compound; symmetry; system; method; calculated E_gap [eV]
monoclinic AsS2; C2/m; -1% [010] uniaxial strain; GW (G₀W₀@r²SCAN); 1.66